Calculations on Sc5AsS4 (Immm) with r2SCAN+rVV10 yield a crystal elongation from the Wulff construction of 1.01, an equilibrium morphology flatness of 1, a Wulff-shape surface energy Σγ_hkl A_hkl/ΣA_hkl of 0.826 J/m2, an energy of formation of a 5 nm nanocrystal of -1.911 eV atom⁻¹ and an equilibrium crystal shape (ECS) sphericity Ψ of 0.81.

With r2SCAN+rVV10, we obtain for LaZn5 (P6/mmm, hexagonal) a crystal elongation from the Wulff construction of 1.08, an equilibrium morphology flatness of 1, a surface area fraction of the dominant form on the equilibrium crystal shape of 29 %, a Wulff-shape surface energy Σγ_hkl A_hkl/ΣA_hkl of 1.36 J/m2, an energy of formation of a 5 nm nanocrystal of -0.162 eV atom⁻¹ and an equilibrium crystal shape (ECS) sphericity Ψ of 0.97.